Simulation summary

With LDA, we obtain for the (110) surface of SnGe (F-43m) (4.3 Å film, hydrogen-capped) (remark: doubtful: it includes the strain energy of another functional's geometry) a surface energy relative to the bulk and H2 molecules of 0.347 J/m².

Calculations on the (110) surface of Cs2PtH3F3 (Fmm2) (6.2 Å film) with r2SCAN yield an ionization energy of 5.7 eV.

With r2SCAN, we obtain for the (001) facet of zirconium disilicide (Cmcm) (film 7.4 angstroms in thickness) a work function of 4.4 eV. As measured, ZrSi2 (Cmcm) has a work function of 3.95 eV.

With MACE-MPA-0+D3(BJ) (machine-learned potential), we obtain for Al4In2WO12 (P1) a volume of 10 Å³ per atom.